Calculated properties

Formula; Theory; Energy referenced to the starting point [eV]
Si: the Si(001) surface with 1 Cl, 1 P and 4 H added, structure f27fd7; PBEsol; -1.12
HfO2: polar orthorhombic HfO2 with 1 Si added, and 1 Hf and 2 O removed, in charge state +2, structure cfdceb; PBEsol; -0.85
SiO2: α-quartz with 2 F and 2 H added, and 1 O removed, in charge state +2, structure d860ff; PBEsol; -0.91